Calculations on the aqueous cleavage of the Ga-P bond of Ga(OH)2(H2O)-PH2 (a cluster model of GaP) by HBr (3 further explicit waters, etchant at 1 mol/L, its parts already together, a path on which the metal first binds the new group) with DLPNO-CCSD(T)/CBS//B3LYP-D4 plus ωB97M-V/SMD solvation (remark: this method missed its lab check; the metal has fewer neighbors than in many solids, so may react far more easily than its film; the metal may hold too few waters; ωB97M-V's barriers on metals are below measured ones) yield a Gibbs free energy barrier at 25 °C (largest rise from the reactants or any preceding minimum) of 74.2 kJ/mol and a common logarithm of the transition-state theory (TST) rate per bond per second with 1 molar pre-associated etchant at 25 °C of -0.2. With LC-ωPBE-D3(BJ)/SMD//B3LYP-D4, we obtain for the aqueous cleavage of the Ge-Te bond of GeH2(OH)-TeGeH3 (a cluster model of GeTe) by HF (3 further explicit waters, etchant at 1 mol/L, associative path) (remark: this method missed its lab check) a Gibbs free energy barrier at 25 °C (largest rise from the reactants or any preceding minimum) of 66.8 kJ/mol and a log10 of the per-bond transition state theory rate in s⁻¹ at 25 °C in 1 M etchant of 1.1. Calculations on the Sn–O bond-breaking reaction between OH⁻ and Sn(OH)3-OSi(OH)3 (tin silicate in the cluster approximation) under aqueous conditions (3 more waters included explicitly, 1 mol dm⁻³ etchant, proceeds by hydrolysis) with LC-ωPBE-D3(BJ)/SMD//B3LYP-D4 (remark: this method missed its lab check; rough, as its top isn't a saddle; the metal has fewer neighbors than in many solids, so may react far more easily than its film; the metal may hold too few waters; ωB97M-V's barriers on metals are below measured ones; forms with a further bridge, which can be much lower, were left out) yield a Gibbs free energy barrier at 25 °C (largest rise from the reactants or any preceding minimum) of 37.2 kJ/mol and a log10 of the per-bond transition state theory rate in s⁻¹ at 25 °C in 1 M etchant of 6.3. With r2SCAN-D4/SMD//B3LYP-D4, we obtain for the oxidation of the Si–Ge bond in the SiGe cluster model SiH2(GeH3)-GeH3 by ClO⁻ in water (explicit solvation by 3 further H2O, 1 mol/L etchant, a pathway other than the lowest identified, oxidation proceeding in one step) (remark: this method missed its lab check; ωB97M-V's barriers for Ge and SiGe are far above those from measured etch rates) a Gibbs free energy barrier at 25 °C (largest rise from the reactants or any preceding minimum) of 36.5 kJ/mol.